Formula; Method; Result
W (110) coating on TaC (001); r2SCAN+rVV10; "work of separation W_sep 3.99 J/m²; adhesion energy Wad (capped at twice the metal's surface energy) 3.99 J/m²; contact angle (CA) 89 deg; vertical distance across the interface 1.51 Å"
Ru (0001) coating on Al-terminated Ti2AlC (0001); r2SCAN+rVV10; vertical distance across the interface 2.02 Å